Computed values

Calculations on Na₂SrSnSe₄ (sodium strontium tin selenide) [No. 121] with WC yield a mean electron effective mass of 0.24 m_e.
Calculations on Tl₄HClBr₂ [No. 10] (lattice fixed to that of Cs₄HClBr₂) with r2SCAN-L (remark: doubtful) yield a mean electron effective mass of 0.64 m_e.